Crystal, Space group, Case, Method, Remark, Result, experimental value
A15 Ta3Au, Pm-3n, "Pt substituting for Ta, 1 in 24", vdW-DF2, doubtful: it includes the strain energy of another functional's geometry, substitution energy -0.7 eV, -
Pd5In, R32, "Ag substituting for Pd (next to 2 In and 10 Pd), 1 in 20", r2SCAN, doubtful, average DOS within approximately ±0.4 eV of the Fermi level 0.742 states/eV per atom, -
IrGe4, C2/c, "neutral V_Ir, 30-atom supercell, Ir-rich conditions", PET-MAD-S 1.6 (machine-learned potential), doubtful: it relaxed to a cell whose proportions differ from the given one's by over 8%, formation energy 3.5 eV, -
PbZnSe2, P63mc, "2D sheet, 1L", rev-vdW-DF2, -, average nearest-neighbor distance 2.603 Å; vertical height h between the lowest and highest atoms 4.893 Å; a 4.048 Å, -
TaRu5Si4, P4/mmm, "(101) surface, 11.4 Å film", SG4, -, vacuum work function 4.5 eV, -
PdAuAgIn, I-4m2, "Pt substituting for Pd, 1 in 8", vdW-DF3-opt2, doubtful: it includes the strain energy of another functional's geometry, substitution energy 0.3 eV, -
AgIn2Sn2, I4mm, "neutral In vacancy (next to 4 Ag, 4 In and 4 Sn), 25-atom cell, from the pure elements", PET-OMat-S (machine-learned potential), -, formation energy 0.3 eV, -
CaAuAs, P-6m2, "(11-20)-oriented surface, 15.2 Å thin film", HSE06, -, vacuum work function 3.9 eV, -
PtNiCu3, Imm2, -, LDA, doubtful: it includes the strain energy of another functional's geometry, formation energy 0.0 eV/atom, -
Mg14NiSn, Amm2, "neutral V_Mg (site 1 of 7), simulation box of 32 atoms", r2SCAN, -, mean radial displacement of the defect's first coordination shell (positive outward) -0.030 Å; largest displacement of a host atom 0.058 Å, -
GeNb2SiSb2, P-4m2, "neutral Ge_i, 24-atom supercell, referenced to the pure elements", PBEsol, -, formation energy 4.9 eV, -
AlP, P42/mnm, -, HSE06, -, calculated E_g 2.5 eV, AlP (F-43m): band gap = 2.45 eV (300 K)
Hf3Si, Pm-3m, "(111) surface, 7.3 Å film", GAM, doubtful: it includes the strain energy of another functional's geometry, surface energy 2.1 J/m², -
Sc3CAs, Cmcm, "neutral V_As, 30-atom supercell, referenced to the pure elements", r2SCAN+SOC, -, formation energy 4.1 eV, -
Y6ZnSe5, C2/m, "neutral V_Se (site 2 of 3), 36-atom supercell, referenced to the pure elements", PBEsol, -, formation energy 4.2 eV, -
Pd2Ni3, R-3m, -, r2SCAN, -, a 2.630 Å; cell parameter along the c axis 31.35 Å; density 10.31 g/cm^3; average nearest-neighbor distance 2.506 Å; shortest interatomic contact 2.438 Å, -